Simulation summary

* PZT 50/50 (Pb2ZrTiO6) (No. 25), -0.75% biaxial strain in the (001) plane: PBEsol ε_zz (z normal to the (001) plane) 1.285 %